First-principles data

| Compound | Space group | Case | Theory | Remark | Surface formation energy [J m⁻²] |
|---|---|---|---|---|---|
| Zr2IrP | P21/m | (010) surface, 5.7 Å film | r2SCAN+rVV10 | doubtful: it includes the strain energy of another functional's geometry | 2.19 |